Formula, Space group, Method, Result
hexagonal Gd(OH)₃, -, DFT (r2SCAN), n(Gd 5d) per atom summed over filled states 1.1; Gd 5d-band center vs. VBM (occupied states) -2.82 eV; n(Gd 4f) per atom summed over filled states 7.1; Gd 4f-band center vs. VBM (occupied states) -2.11 eV; n(O 2p) per atom summed over filled states 4.9; O 2p-band center vs. VBM (occupied states) -2.49 eV
LaAu₃Zn₂, Cmcm, DFT (r2SCAN), n(Zn 3d) per atom summed over filled states 10; DOS-weighted average of E − E_F over occupied Zn 3d states -7.61 eV
Sr₂Pd₃AuSn₄, P4̄m2, DFT (r2SCAN), n(Sn 5p) per atom summed over filled states 3.0; DOS-weighted average of E − E_F over occupied Sn 5p states -2.79 eV
Au3AlSn2, Pm, DFT (r2SCAN), n(Sn 5p) per atom summed over filled states 2.5; DOS-weighted average of E − E_F over occupied Sn 5p states -3.75 eV
AgRuVO6, C2/c, DFT (r2SCAN), n(O 2p) per atom summed over filled states 4.8; O 2p-band center vs. VBM (occupied states) -3.69 eV
V₈Sn, I4/mmm, DFT (r2SCAN), n(V 3d) per atom summed over filled states 4.0; DOS-weighted average of E − E_F over occupied V 3d states -1.45 eV; n(Sn 5s) per atom summed over filled states 1.4; DOS-weighted average of E − E_F over occupied Sn 5s states -8.42 eV; n(Sn 5p) per atom summed over filled states 3.2; DOS-weighted average of E − E_F over occupied Sn 5p states -3.59 eV
NaOsO₄, I4₁/a, DFT (r2SCAN), n(Os 5d) per atom summed over filled states 4.8; Os 5d-band center vs. VBM (occupied states) -7.27 eV; n(O 2p) per atom summed over filled states 4.7; O 2p-band center vs. VBM (occupied states) -4.80 eV
C₉H₁₇NO₃, P1̄, r²SCAN+rVV10, n(N 2p) per atom summed over filled states 3.8; N 2p-band center vs. VBM (occupied states) -5.13 eV
RbCdVBr₆, C2, r²SCAN+U+rVV10, n(Rb 4p) per atom summed over filled states 6.0; Rb 4p-band center vs. VBM (occupied states) -9.40 eV; n(Cd 4d) per atom summed over filled states 10; Cd 4d-band center vs. VBM (occupied states) -7.18 eV; n(V 3d) per atom summed over filled states 3.4; V 3d-band center vs. VBM (occupied states) -1.53 eV
LaNiRh₂, R3̄m, DFT (r2SCAN), n(Rh 4d) per atom summed over filled states 8.3; DOS-weighted average of E − E_F over occupied Rh 4d states -2.47 eV
IrPt2Cu, R-3m, DFT (r2SCAN), n(Ir 5d) per atom summed over filled states 7.9; DOS-weighted average of E − E_F over occupied Ir 5d states -3.50 eV; n(Pt 5d) per atom summed over filled states 8.9; DOS-weighted average of E − E_F over occupied Pt 5d states -3.77 eV; n(Cu 3d) per atom summed over filled states 9.7; DOS-weighted average of E − E_F over occupied Cu 3d states -2.48 eV
Ca2Au4Ga3Ge, P-4m2, DFT (r2SCAN), n(Au 5d) per atom summed over filled states 9.6; DOS-weighted average of E − E_F over occupied Au 5d states -5.26 eV; n(Ga 4s) per atom summed over filled states 1.5; DOS-weighted average of E − E_F over occupied Ga 4s states -6.55 eV; n(Ga 4p) per atom summed over filled states 2.6; DOS-weighted average of E − E_F over occupied Ga 4p states -3.26 eV